First-principles data

Within r2SCAN meta-GGA, NaLaMgTeO6 (P21/m) is found to have a ρ_calc of 5.61 g/cm3, an E_hull (compound itself excluded from the hull) of -14 meV atom⁻¹ and a cohesive energy per atom of 5.02 eV per atom.
Within HSE06 hybrid DFT, Cs2F6FeLi (P-3m1) is found to have a calculated minimum vertical gap between the valence and conduction bands of 5.27 eV and a ρ_calc of 4.11 g/cm3.